Simulation summary

Q: What does DFT-HSE06 give for Mg on B's site next to a vacancy of N in h-BN (P63/mmc) (at the measured lattice, charge +1, spin 1/2, about Cs symmetry, nucleus: B with 3 N at 1.44 to 1.45 Å, 3.78 Å from the atom with the most spin, mean of 2 alike)?
A: The quadrupole coupling eQVzz/h of ¹¹B is 3.72 MHz, the field-gradient asymmetry η is 0.02, the net spin on the atom (in its Voronoi cell) is 0.004 electrons, the net s spin on the atom (in its PAW sphere) is 0.001 electrons and the net p spin on the atom (in its PAW sphere) is 0.003 electrons.